Computed values

Calculations on Hg2Al (space group P21/m, no. 11) with DFT-PBEsol yield an average Hg-site bond length (12 nearest neighbors) of 3.194 Å.